First-principles data

DFT-LDA predicts that the D019 Ti3Ga (0001) surface (11.5-Å-thick slab) has a work function φ of 4.23 eV.
AM05 gives the ordered Si0.5Ge0.5 (010) surface in C2/c, #15 (11.8 Å layer with hydrogen surface passivation) an electron affinity (EA) of 3.35 eV.